Compound; Symmetry; System; Theory; Remark; Result
monoclinic Cs3RbRhO4; Cm; -; DFT-PBEsol; -; net spin moment 0.33 μB per atom
hexagonal YPt2Al(10-10) surface; P6_3/mmc; 11.2 Å film; vdW-DF-cx; -; D(E) averaged from about 0.2 eV below to about 0.2 eV above EF 0.528 states/eV per atom
triclinic In7N6As; P1; oxygen on the nitrogen site (site 3 of 6), 1 in 12; DFT-PBEsol; -; D(E) averaged from about 0.4 eV below to about 0.4 eV above EF 0.104 states/eV per atom
monoclinic Ca2Pt2SiGe; P2_1; -; DFT-PBEsol; -; formation energy -0.92 eV atom⁻¹
HfTiZrNi4Si4; Imm2; -; DFT-r2SCAN; -; "Hill shear modulus 118.6 GPa; Hill Young's modulus EH 293.3 GPa; energy of mixing ΔE_mix (reference states: Hf2ZrNi4Si4 and Ti2ZrNi4Si4, both in space group Immm) 4.729 meV per atom; ν (Hill average) 0.237; longitudinal wave velocity of the polycrystalline aggregate 6.817 km/s; polycrystalline shear wave velocity 4.004 km/s"
rhombohedral PdTe(11-20) surface; R3m; 16.6 Å film; DFT-PBEsol; -; work function Φ 4.81 eV
orthorhombic KAu3Sn3(100) surface; Pmmn; 7.0 Å film; vdW-DF-C09; doubtful: it includes the strain energy of another functional's geometry; surface formation energy 0.81 J m⁻²
Mn2Ga2Sn; -; (0001) film, about 15 Å thick (on the ordered crystal's own axes), with Pb for the outermost Ga; rev-vdW-DF2; -; net spin moment 0.95 μB per atom
tetragonal MgSc2Ni; P4/mmm; -; PET-OMat-S (machine-learned potential); without LO-TO splitting; top zone-centre optical mode 238 cm⁻¹
orthorhombic Ti2NbSn; Ama2; -; r2SCAN+SOC; -; D(E) averaged from about 0.4 eV below to about 0.4 eV above EF 1.288 states/eV per atom
Y2FeIr4P3; P-4m2; Ni substituting for Fe, 1 in 4; DFT-HSE06; -; energy of substitution -0.11 eV
MoSi2-type Ti2Pd; I4/mmm; rhenium on the palladium site, 1 in 9; DFT-PBEsol; -; D(E) averaged from about 0.4 eV below to about 0.4 eV above EF 0.783 states/eV per atom
CsCl-type CaPd; -; neutral calcium vacancy, 32-atom cell, Ca-rich; PET-OMat-S (machine-learned potential); -; defect formation enthalpy ΔHf 2.63 eV
tetragonal Ru4PdSi5(110) surface; P4/mmm; 8.3 Å film; DFT-HSE06; -; work function Φ 4.99 eV
tetragonal Li2WPd9; P4/mmm; -; DFT-PBEsol; -; D(E) averaged from about 0.4 eV below to about 0.4 eV above EF 0.812 states/eV per atom
monoclinic MgZnSe2; Cm; neutral magnesium vacancy (site 2 of 4), 32-atom cell; revM11; -; "net spin magnetisation per cell 2 μ_B; largest atomic spin magnetic moment 0.504 μ_B"
tetragonal La8Si5As; I-4; neutral arsenic-on-silicon antisite (site 1 of 2), 28-atom cell, from the pure elements; DFT-PBEsol; -; defect formation enthalpy ΔHf -1.67 eV
Mg2Y3Au2AgIn; Amm2; (110) surface, 7.7 Å film; optPBE-vdW; -; work function Φ 3.60 eV
tetragonal TiPd2Sn(100) surface; I4/mmm; 4.3 Å film; r2SCAN+D3(BJ)-ATM; -; work function Φ 4.38 eV
tetragonal TiCoNi2Al4; P4/mmm; neutral cobalt-on-aluminum antisite, 32-atom cell, from the pure elements; SevenNet-0 (machine-learned potential); -; defect formation enthalpy ΔHf 0.30 eV
tetragonal MoPt4; I4/mmm; silver on the platinum site (next to 12 Pt), 12.5% Ag; WC; -; D(E) averaged from about 0.4 eV below to about 0.4 eV above EF 0.856 states/eV per atom
monoclinic Ca3Pd4Bi2(110) surface; C2/m; 8.4 Å film; DFT-HSE06; -; calculated band gap 0.00 eV
triclinic Ba2Se3(010) surface; P-1; 4.9 Å film; HISS; -; calculated band gap 2.95 eV
monoclinic La3IrPt; C2/m; iron on the platinum site, 1 in 6; DFT-HSE06; -; D(E) averaged from about 0.4 eV below to about 0.4 eV above EF 0.568 states/eV per atom
Y8RuCu2; -; (110)-oriented film, about 10 Å thick (on the ordered crystal's own axes), with Lu for the outermost Y; DFT-PBEsol; -; "average nearest-neighbor distance ⟨dNN⟩ 2.726 Å; out-of-plane distance between the outermost atoms 8.841 Å; minimum distance d_min from a substitution site to any atom in the rest of the slab 2.584 Å"
Ti5Sn2; C2/m; neutral Ti vacancy (site 3 of 3), 28-atom cell, Sn-rich; DFT-r2SCAN; -; defect formation enthalpy ΔHf 1.50 eV
rhombohedral Ba7Al10; R-3m; neutral barium vacancy (13-fold site), 34-atom cell, Ba-rich; DFT-PBEsol; -; defect formation enthalpy ΔHf 1.96 eV
YNiCu; -; (110)-oriented film, about 9 Å thick (on the ordered crystal's own axes), with Au for the outermost Cu; DFT-HSE06; -; D(E) averaged from about 0.2 eV below to about 0.2 eV above EF 0.438 states/eV per atom
In2S2Se; C2/c; -; r2SCAN+SOC; -; "calculated maximum gap around the Fermi energy 0.484 eV; calculated energy gap between occupied and unoccupied states 0.484 eV"
monoclinic Ti2Fe3Pt4(001) surface; C2/m; 15.3 Å film; DFT-r2SCAN; doubtful; net spin moment 0.98 μB per atom
ScAg3Zn8; P3m1; -; PET-OMat-S (machine-learned potential); -; atomic volume 16.1 Å³ per atom
InGa2Te4; I-42m; -; PET-OMAD-S (machine-learned potential); doubtful: it relaxed to a cell whose proportions differ from the given one's by over 8%; formation energy -0.20 eV atom⁻¹